Simulation summary

clean Cu(111) surface, surface Cu atom (bonded to 9 Cu, and to Ta of the adsorbate; 0.1 Å below the adsorbate-free surface's top heavy atom) beside the adsorbed product of the step TaCl5 → TaCl4* + Cl*, at a coverage of 1.14/nm² | r2SCAN+rVV10 (remark: the product may have lower forms) | lower end of the Cu–Cu bond-length range 2.43 Å | d_max(Cu–Cu) 2.57 Å | interatomic distance of the Cu-Ta bond (substrate to adsorbate) 2.41 Å